crystal & theory & shortest B-Ru distance (adsorbate B, surface Ru) [Å] & shortest H-Ru distance (adsorbate H, surface Ru) [Å] & longest F-B bond length in the adsorbate [Å] & B-H bond length of the adsorbed species [Å] \\
\hline
BHF2 adsorbed on Ru(0001) & rev-vdW-DF2 & 2.15 & 1.69 & 1.38 & 1.50 \\